Task: estimate the MACE-MPA-0 (machine-learned potential) result for In2GaAlO4 (P312).
Answer: shear modulus (VRH average) 64.65 GPa, isotropic Young's modulus in the Voigt–Reuss–Hill (VRH) scheme 166.2 GPa, maximum phonon frequency at Γ (simulation cell) 582.9 cm⁻¹ and ΔE vs. P3̄m1 order -2.386 meV/atom

Task: estimate the PBE result for Gd₂MnAlO₆ (R3̄) (pressure: 16 GPa).
Answer: V/N 10.3 Å³/atom